1. AgLaO3 (space group No. 221): SevenNet-l3i5 (machine-learned potential) volume 13.9 Å³ per atom
2. Au2Hf (space group No. 139): DFT (PBEsol) lattice constant a 3.520 Å, lattice constant c 8.651 Å, density 17.74 g/cm³, mean distance to the nearest neighbour 2.870 Å, shortest distance from Hf to its first shell of neighbours 2.875 Å, longest distance from Hf to its first shell of neighbours 2.881 Å [experiment: a = 3.52 Å (MoSi2 type)]
3. NbTiSr2O6 (space group No. 123): DFT (PBE) (remark: doubtful: it includes the strain energy of another functional's geometry) energy of formation -3.14 eV per atom
4. Pb2TiSnO6 (space group Pmm2), +2% biaxial strain in the (100) plane: DFT (PBEsol) lattice constant a 3.941 Å, lattice constant b 8.094 Å, lattice constant c 4.228 Å, density 8.334 g/cm³, mean distance to the nearest neighbour 2.053 Å, shortest distance from Ti to its first shell of neighbours 1.762 Å
5. PtPdGeSi (space group No. 6): DFT (PBEsol) density of states within about 0.2 eV of the Fermi level 0.252 states/eV per atom
6. InAgRb2Br6 (space group No. 225), +1.2% biaxial strain in the (001) plane: DFT (PBEsol) density 4.466 g/cm³, mean distance to the nearest neighbour 2.921 Å, shortest distance from Br to its first shell of neighbours 2.688 Å, longest distance from Br to its first shell of neighbours 2.802 Å, strain normal to the (001) plane -0.942 %
7. Li2TaSbO6 (space group R3): DFT (PBEsol) elastic constant C13 97.57 GPa, elastic constant C33 289.1 GPa, elastic constant C44 124.1 GPa, Poisson's ratio (Hill average) 0.206, longitudinal speed of sound in a polycrystal 6.565 km/s, transverse speed of sound in a polycrystal 3.997 km/s
8. AlMn3 (space group No. 139), +1% biaxial strain in the (001) plane: DFT (PBEsol) lattice constant a 3.789 Å, lattice constant c 6.685 Å, density 6.636 g/cm³, mean distance to the nearest neighbour 2.526 Å, shortest distance from Al to its first shell of neighbours 2.526 Å, longest distance from Al to its first shell of neighbours 2.680 Å
9. Sn2TiZrBa4O12 (space group No. 139), +1% biaxial strain in the (100) plane: DFT (PBEsol) energy relative to the unstrained cell 2.608 meV/atom, mean in-plane stress, positive in tension 3.166 GPa
10. AlInCu2O4 (space group No. 12), +1% biaxial strain in the (001) plane, other dimensions held: DFT (PBEsol) lowest optical phonon at the zone centre (negative if imaginary) 104.8 cm⁻¹
11. HgSnSeTe (space group No. 25): SCAN density of states within about 0.2 eV of the Fermi level 0.208 states/eV per atom, mean Fermi velocity 7.209 10⁵ m/s
12. Ti2PbSnO6 (space group R-3): rSCAN computed smallest direct gap 2.154 eV
13. silicon-I: RPBE computed band gap 0.74 eV [experiment: band gap 1.12 eV (adamantine, 300 K)]
14. TiZr2HfSe8 (space group No. 115): PBEsol+U computed smallest direct gap 0.313 eV
15. 4H-silicon carbide, +1.6% biaxial strain in the (0001) plane: GW (G₀W₀@PBE) computed smallest direct gap 4.257 eV [experiment: unstrained SiC (3C, F-43m): smallest direct gap 6.0 eV (298 K)]
16. AlZnMn2 (space group No. 123): PW91 density of states within about 0.2 eV of the Fermi level 0.687 states/eV per atom, mean Fermi velocity 3.777 10⁵ m/s, spin polarisation near the Fermi level -46.42 %, largest spin moment on one atom 2.524 μB